tetragonal GaCrTeO6 (P42nm, No. 102) by r2SCAN+DMFT at 600 K with no U on the anions -> photon energy at which an insulator's DMFT absorption coefficient reaches 5 μm⁻¹ 2.9 eV, α_sol (200 nm film, DMFT) 19.5 %, optical absorption coefficient α at λ = 633 nm (DMFT) 0.8 per μm, 633 nm optical reflectivity within DMFT 16 %
rhombohedral Ni2InNbO6 (R3, No. 146) by r2SCAN+DMFT at 600 K with no U on the anions -> photon energy at which an insulator's DMFT absorption coefficient reaches 5 μm⁻¹ 3.0 eV, DMFT-calculated solar absorptivity of the insulator at a film thickness of 200 nm 7 %, optical absorption coefficient α at λ = 633 nm (DMFT) 0.0 per μm, 633 nm optical reflectivity within DMFT 15 %, energy gap of the paramagnetic state in the DFT+DMFT calculation of optical properties 2.7 eV
trigonal SrCo2(AsO4)2 (P-3, No. 147) by PBEsol+DMFT at 600 K with no U on the anions -> photon energy at which an insulator's DMFT absorption coefficient reaches 5 μm⁻¹ 3.9 eV, optical absorption coefficient α at λ = 633 nm (DMFT) 0.0 per μm, 633 nm optical reflectivity within DMFT 8 %, energy gap of the paramagnetic state in the DFT+DMFT calculation of optical properties 2.6 eV, DMFT-calculated solar absorptivity of the insulator at a film thickness of 200 nm 2 %
cubic Ni2TiO4 (Fd-3m, No. 227) by r2SCAN+DMFT at 600 K with no U on the anions -> photon energy at which an insulator's DMFT absorption coefficient reaches 5 μm⁻¹ 3.7 eV, DMFT-calculated solar absorptivity of the insulator at a film thickness of 200 nm 1 %, optical absorption coefficient α at λ = 633 nm (DMFT) 0.0 per μm, 633 nm optical reflectivity within DMFT 14 %, energy gap of the paramagnetic state in the DFT+DMFT calculation of optical properties 3.5 eV